CoMg3Sr4F16 [Cm]
functional: PBE+U
volume: 14.0 Å^3/atom